{"formula": "TiNbCN", "sg": "No. 123", "case": "(110)-oriented surface, film 8.7 angstroms in thickness", "xc": "PBE", "DOS within ~0.2 eV of EF [states/eV per atom]": 0.393}
{"formula": "TaSnS2", "sg": "No. 194", "xc": "PBEsol", "DOS within ~0.2 eV of EF [states/eV per atom]": 0.295}
{"formula": "K", "sg": "No. 229", "case": "(111)-oriented surface, film 21.2 angstroms in thickness", "xc": "PBE", "remark": "doubtful: the k-mesh, or the interpolation on it, may be too coarse", "DOS within ~0.2 eV of EF [states/eV per atom]": 0.871}
{"formula": "fcc Ni", "case": "(111)-oriented surface, film 4.0 angstroms in thickness", "xc": "PBE", "DOS within ~0.2 eV of EF [states/eV per atom]": 1.818, "electron spin polarization in an energy window around EF [%]": -80.52, "highest spin magnetic moment among all atomic sites [μ_B]": 0.758}
{"formula": "Cr3S4", "sg": "No. 12", "case": "(001)-oriented surface, film 5.2 angstroms in thickness", "xc": "PBEsol", "remark": "not the ground state", "DOS within ~0.2 eV of EF [states/eV per atom]": 0.702, "electron spin polarization in an energy window around EF [%]": 14.74, "highest spin magnetic moment among all atomic sites [μ_B]": 1.286}
{"formula": "orthorhombic PtSi", "sg": "Pnma", "case": "(010) surface, 9.0 Å film", "xc": "r2SCAN+rVV10", "remark": "doubtful", "DOS within ~0.2 eV of EF [states/eV per atom]": 0.333}
{"formula": "AlCu", "sg": "R-3m", "case": "(10-11) surface, 9.6 Å film", "xc": "rev-vdW-DF2", "remark": "doubtful", "DOS within ~0.2 eV of EF [states/eV per atom]": 0.310}
{"formula": "rock-salt ScC", "sg": "Fm-3m", "case": "(001) surface, 9.3 Å film", "xc": "rVV10", "DOS within ~0.2 eV of EF [states/eV per atom]": 0.846}
{"formula": "Zr2CN", "sg": "No. 166", "case": "(11-20)-oriented surface, film 6.5 angstroms in thickness", "xc": "optB88-vdW", "DOS within ~0.2 eV of EF [states/eV per atom]": 0.510}
{"formula": "YNi2B2C", "sg": "No. 139", "case": "(100)-oriented surface, film 3.5 angstroms in thickness", "xc": "PBE", "DOS within ~0.2 eV of EF [states/eV per atom]": 0.529}
{"formula": "FeNi2", "sg": "No. 139", "case": "(110)-oriented surface, film 7.1 angstroms in thickness", "xc": "AM05", "DOS within ~0.2 eV of EF [states/eV per atom]": 1.119, "highest spin magnetic moment among all atomic sites [μ_B]": 3.016}
{"formula": "CoNiGeSi", "sg": "No. 26", "case": "(010)-oriented surface, film 11.8 angstroms in thickness", "xc": "r2SCAN", "DOS within ~0.2 eV of EF [states/eV per atom]": 0.349}